Computed values

amorphous ternary oxide containing gallium and zinc in a mole ratio of 1 to 2, O atom (of a hydroxyl; neighbours Ga at 1.87 Å (which has 4 O), Zn at 2.08 Å (4 O), Zn at 2.20 Å (4 O); H at 0.974 Å; 0.97 Å from the defect) at interstitial H (charge +1; as a hydroxyl; nearest metals Zn at 2.5 Å, Ga at 2.5 Å, Zn at 2.6 Å, Zn at 2.9 Å and Zn at 3.1 Å) by r²SCAN with a full core hole (remark: such values missed their lab check; a learned potential made the glass) => O K-edge absorption onset shift relative to the same atom without the defect 2.08 eV, ΔE_centroid (O K-edge XAS, relative to the same atom without the defect) 0.99 eV
In-Ga-Zn oxide (amorphous, 2:3:1 metal atomic ratio), O atom (neighbours Ga at 1.90 Å (which has 5 O), In at 2.16 Å (5 O), In at 2.17 Å (6 O); 3.92 Å from the defect) at an O vacancy (charge 0; the missing O was bonded to 1 In and 2 Ga; nearest metals Ga at 1.4 Å, Ga at 1.7 Å, In at 2.3 Å, Ga at 3.5 Å and Zn at 3.6 Å) by LAK with a full core hole on r²SCAN geometries (remark: such values missed their lab check; a learned potential made the glass) => O K-edge absorption onset shift relative to the same atom without the defect -0.42 eV, ΔE_centroid (O K-edge XAS, relative to the same atom without the defect) -0.10 eV
amorphous InGaZnO₄ with a low mass density of 4.75 g cm⁻³, O atom (neighbours Zn at 1.98 Å (which has 4 O), In at 2.10 Å (4 O), Zn at 2.11 Å (4 O), In at 2.17 Å (5 O); 2.49 Å from the defect) at an O vacancy (charge +2; the missing O was bonded to 1 In, 1 Ga and 1 Zn; nearest metals Ga at 2.1 Å, In at 2.5 Å, Zn at 2.5 Å, In at 3.3 Å and Ga at 3.4 Å) by r²SCAN with half a core hole (remark: such values missed their lab check; a learned potential made the glass) => O K-edge absorption onset shift relative to the same atom without the defect -0.10 eV, ΔE_centroid (O K-edge XAS, relative to the same atom without the defect) -0.44 eV